When Ca₃Pt₂Al (space group Fd3̄m, no. 227) is calculated with DFT (r2SCAN), the largest site-resolved magnetic moment is 0.05 μ_B, the magnetic polarization J is 0.04 T and the spin polarization ratio at the Fermi energy (absolute value) is 5 %. We ran HSEsol on Cd₂₄Be₅SnSe₃₀ (space group C2, no. 5) and found that its volume per atom is 25.8 Å3/atom. When ScZrCoSi₂(201̄) surface (space group C2/m, no. 12) is calculated with DFT (r2SCAN), the work function Φ is 3.23 eV. When Sr₃Ru₂O₇ (space group I4/mmm, no. 139) is calculated with DFT (r2SCAN), the formation energy from the elements is -2.23 eV per atom. We ran r2SCANh on Sr8PbCu7F32 (space group Immm) and found that its volume per atom is 14.5 Å3/atom. When X1-Lu₂SiO₅ is calculated with r2SCAN+rVV10, the magnetization M is 0.00 Bohr magnetons per atom. When alpha-PbO2-type GeO₂(110) surface is calculated with DFT (PBEsol), the surface energy is 1.28 J/m2. When the (100) surface of Ti4Co4Ge7 (space group I4/mmm) (no spin) is calculated with DFT (r2SCAN), the surface energy is 1.66 J/m2. In experiments on BAsO4 (I-4), the density is 3.64 g/cm³. When cristobalite-type BAsO₄ (space group I4̄, no. 82) is calculated with hybrid DFT (HSE06), the theoretical smallest valence-to-conduction band separation at the same k-point is 7.42 eV, the volumetric mass density is 3.56 g cm⁻³ and the decomposition energy (negative if stable) is -73 meV/atom. We ran HSE06 with spin-orbit coupling where it matters, over all directions on CuNbO₃ (space group Cmcm, no. 63) and found that its electron band mass is 0.53 m_e. When NaLuTe₂ (space group R3̄m, no. 166) is calculated with r2SCAN+rVV10, the formation energy from the elements is -1.49 eV per atom. We ran DFT (r2SCAN) on Hf₆Co₂₃ (space group Fm3̄m, no. 225) and found that its volume per atom is 12.8 Å3/atom.